Simulation summary

calcium silver zinc fluoride CaAg2ZnF8 (P-1, #2) / r2SCAN and HSE06 / highest polar longitudinal frequency 553 cm-1
Sc4RuAl3 (P4/mmm) / DFT (r2SCAN) / rms displacement along one axis at 298 K (Sc) 0.081 Å / rms displacement along one axis at 298 K (Ru) 0.072 Å / rms displacement along one axis at 298 K (Al) 0.094 Å
alpha-PbO2-type magnesium fluoride / DFT (r2SCAN) / strongest Raman line 188 cm-1 / strongest Raman line percent of area 56 / strongest Raman line efficiency 1.2 ×10⁻⁹ per cm per sr / total Raman efficiency 2.1 ×10⁻⁹ per cm per sr / mean electronic permittivity 1.97; vs expt.: MgF2 (rutile, P42/mnm): electronic permittivity 1.9
SrSbAsO6 (P312, #149) / DFT (r2SCAN) / mean phonon frequency (Sr) 130 cm-1 / mean phonon frequency (Sb) 243 cm-1 / mean phonon frequency (As) 311 cm-1 / mean phonon frequency (O) 482 cm-1
La3BO3N2 (Pnma, #62), conduction-band electrons / HSE06 + spin-orbit coupling / Seebeck coefficient at 900 K (doping 1e+18 per cm³) -572 μV/K / Seebeck coefficient at 900 K (doping 1e+19 per cm³) -375 μV/K / Seebeck coefficient at 900 K (doping 1e+20 per cm³) -186 μV/K
CdAl4P4Se (R3m, #160), valence-band holes / r2SCAN + spin-orbit coupling / Seebeck coefficient at 600 K (doping 1e+18 per cm³) 565 μV/K / Seebeck coefficient at 600 K (doping 1e+19 per cm³) 368 μV/K / Seebeck coefficient at 600 K (doping 1e+20 per cm³) 188 μV/K / Seebeck coefficient at 600 K (doping 1e+21 per cm³) 90 μV/K
ZnMnO3 (R-3), at 300 K / r2SCAN+U / frequency below which heat is carried (50%) 72 cm-1 / frequency below which heat is carried (90%) 213 cm-1
PdAl (P213) / DFT (r2SCAN) / mean phonon frequency (Pd) 141 cm-1 / mean phonon frequency (Al) 272 cm-1
BaB4S7 (Pmn2_1, #31) / DFT (r2SCAN) / switching barrier upper bound 145 meV/atom / polar well depth upper bound 84.0 meV/atom / ideal switching field upper bound 56.7 MV/cm / non-polar reference's energy above the crystal 84.0 meV/atom
gadolinium zinc aluminum sulfide Gd3ZnAlS7 (P6_3, #173), at 300 K / DFT (r2SCAN) / frequency below which heat is carried (50%) 38 cm-1 / frequency below which heat is carried (90%) 88 cm-1
rubidium chromium sulfide RbCr5S8 (C2/m, #12), at 600 K / DFT (r2SCAN) / cubic forces at classical thermal displacements percent of harmonic 23 / four phonon percent of heat carrying phonons scattering 17 / tunnelling percent of conductivity 9
barium calcium ruthenium oxide Ba3CaRu2O9 (P-3m1, #164) / DFT (r2SCAN) / highest mode slope 6.1 cm-1/GPa / highest mode Gruneisen parameter 1.03 / least Gruneisen parameter of modes from 50 cm-1 0.53 / bulk modulus 132 GPa
Li3AlSiO5 (Pna2_1, #33) / DFT (r2SCAN) / mean phonon frequency (Li) 420 cm-1 / mean phonon frequency (Al) 483 cm-1 / mean phonon frequency (Si) 587 cm-1 / mean phonon frequency (O) 501 cm-1
La7Mo7O30 (R-3) / r2SCAN+U / specific heat at 300 K 0.402 J/(g K)
Ba2TeF2 (I4/mmm, #139), at 600 K / r2SCAN+rVV10 / lattice thermal conductivity (a) 2.2 W/(m K) / lattice thermal conductivity (b) 2.2 W/(m K) / lattice thermal conductivity (c) 1.3 W/(m K)
Hf2TiNi2Pd2As4 (Pm, #6) / r2SCAN + spin-orbit coupling (remark: The undoped crystal's own electrons and holes change the coefficient by 10 μV/K or more up to 10²⁰ per cm³ at 300 K, up to 10²¹ at 600 K and up to 10²¹ at 900 K, and the second set's often at heavier doping and lower temperature too. Those values, of which some even have their sign reversed, hang on the overlap, and on giving electrons and holes the same relaxation time. r2SCAN can close a real gap. HSE06 gives these bands no gap) / undoped conductivity over relaxation time (third, 300 K) 5.8 ×10¹⁸ per Ω m s / undoped conductivity over relaxation time (third, 600 K) 8.1 ×10¹⁸ per Ω m s / undoped conductivity over relaxation time (third, 900 K) 11 ×10¹⁸ per Ω m s